{"formula": "dissociation of adsorbed Cp into adsorbed cyclo[CCHCHCHCH] and an adsorbed H atom on Ir(211)", "xc": "r2SCAN+rVV10//rev-vdW-DF2", "remark": "the same calculation in rev-vdW-DF2 missed its lab check", "activation energy (Ea) relative to the adsorbed reactant state [eV]": 1.06}
{"formula": "transfer of hfac from adsorbed BOC(CF₃)(CHC(CF₃)(O)) to the Ru(0001) surface to leave an adsorbed B atom", "case": "hfac: hexafluoroacetylacetonate", "xc": "optB88-vdW//rev-vdW-DF2", "remark": "the same calculation in rev-vdW-DF2 missed its lab check; the barrier may be too low, as DFT didn't follow the whole path", "activation energy (Ea) relative to the adsorbed reactant state [eV]": 1.18}
{"formula": "CNH₂(ads) → CNH(ads) + H(ads) on Ni-terminated δ-Ni₂Si(100) (axes b < a < c)", "xc": "r2SCAN+rVV10//rev-vdW-DF2", "remark": "the same calculation in rev-vdW-DF2 missed its lab check", "activation energy (Ea) relative to the adsorbed reactant state [eV]": 1.28}
{"formula": "the reaction Mo(NH)F5* → MoNF5* + H* on Mo/N-terminated β-Mo2N(001)", "xc": "r2SCAN+rVV10//rev-vdW-DF2", "remark": "the same calculation in rev-vdW-DF2 missed its lab check; may include the slab's own magnetism", "activation energy (Ea) relative to the adsorbed reactant state [eV]": 0.90}
{"formula": "the reaction CH3CH(CH2)OH* → CH3C(CH2)OH* + H* on Ni(111)", "xc": "optB88-vdW//rev-vdW-DF2", "remark": "the same calculation in rev-vdW-DF2 missed its lab check", "activation energy (Ea) relative to the adsorbed reactant state [eV]": 0.50}
{"formula": "decomposition of the PO adsorbate to O and P adatoms on mixed Al/Sc-terminated Al₃Sc(111)", "xc": "r2SCAN+rVV10//rev-vdW-DF2", "remark": "the same calculation in rev-vdW-DF2 missed its lab check; the saddle has no imaginary mode on a rigid slab", "activation energy (Ea) relative to the adsorbed reactant state [eV]": 0.31}
{"formula": "reaction chain-C6* → CCCCC* + C* on Al/Co-terminated CoAl(110)", "case": "chain-C6: a chain of bare carbon atoms", "xc": "rev-vdW-DF2", "remark": "this method missed its lab check", "activation energy (Ea) relative to the adsorbed reactant state [eV]": 1.39}
{"formula": "SiHF₂* dissociation to SiHF* and F* on C54-phase TiSi₂(131) with mixed Si/Ti termination (indexed with a < b < c)", "xc": "optB88-vdW//rev-vdW-DF2", "remark": "the same calculation in rev-vdW-DF2 missed its lab check", "activation energy (Ea) relative to the adsorbed reactant state [eV]": 0.15}
{"formula": "MoOBr₃* → MoBr₃* + O* on Mo(321)", "xc": "r2SCAN+rVV10//rev-vdW-DF2", "remark": "the same calculation in rev-vdW-DF2 missed its lab check; further bonds break past the saddle; the top lies below the separated reactants or products", "activation energy (Ea) relative to the adsorbed reactant state [eV]": 0.28}
{"formula": "scission of surface-bound Al(CH₂CHCH₂)(C₂H₅) into surface-bound Al(CH₂CHCH₂) and C₂H₅ on the Al/Rh termination of RhAl(110)", "xc": "rev-vdW-DF2", "remark": "this method missed its lab check; a bond is so stretched that an adsorbate may be little more than its pieces; the path may not begin at the reactant's pose", "activation energy (Ea) relative to the adsorbed reactant state [eV]": 0.98}
{"formula": "RhF₅* → RhF₄* + F* on Rh(111)", "xc": "RPBE//rev-vdW-DF2", "activation energy (Ea) relative to the adsorbed reactant state [eV]": 0.44}
{"formula": "reaction H2* → 2 H* on Si-terminated CoSi2(111) precovered with 16.1 Si per nm²", "case": "slab cell with a surface area of 1.12 nm²", "xc": "optB88-vdW//rev-vdW-DF2", "remark": "the same calculation in rev-vdW-DF2 missed its lab check on clean surfaces' barriers", "activation energy (Ea) relative to the adsorbed reactant state [eV]": 0.82, "transition-state energy relative to the separately adsorbed products [eV]": 1.58, "apparent activation energy relative to the gas-phase reactant [eV]": 0.77}
{"formula": "Ta(NH₂)Cl₅*-to-Ta(HCl)(NH)Cl₄* step on an ε-TaN(101̄1) slab terminated by N atoms", "xc": "r2SCAN+rVV10//rev-vdW-DF2", "remark": "the same calculation in rev-vdW-DF2 missed its lab check; the barrier may be too low, as DFT didn't follow the whole path", "activation energy (Ea) relative to the adsorbed reactant state [eV]": 2.00}
{"formula": "SiI₃OCH(CH₂N(CH₃)₂)(CH₃)* dissociation to SiI₃* + dmap* over NiSi(111) (Ni/Si termination)", "case": "dmap: 1-dimethylamino-2-propoxide", "xc": "optB88-vdW//rev-vdW-DF2", "remark": "the same calculation in rev-vdW-DF2 missed its lab check; a lower path, on which other bonds change too, may exist; it probably has a faster way to split; only an estimate, as no saddle converged", "activation energy (Ea) relative to the adsorbed reactant state [eV]": 1.13, "apparent activation energy relative to the gas-phase reactant [eV]": -0.80}
{"formula": "cleavage of a bond to H in SiHN(C(CH₃)(NCH₃))(CH₃)* forming SiN(C(CH₃)(NCH₃))(CH₃)* and H* on cobalt (0001)", "xc": "optB88-vdW//rev-vdW-DF2", "remark": "the same calculation in rev-vdW-DF2 missed its lab check", "activation energy (Ea) relative to the adsorbed reactant state [eV]": 0.45}
{"formula": "the reaction SiH3CH3* → SiH2CH3* + H* on Ru/Si-terminated CsCl-type RuSi(110)", "xc": "optB88-vdW//rev-vdW-DF2", "remark": "the same calculation in rev-vdW-DF2 missed its lab check; it probably has a faster way to split", "activation energy (Ea) relative to the adsorbed reactant state [eV]": 0.36, "apparent activation energy relative to the gas-phase reactant [eV]": -1.11}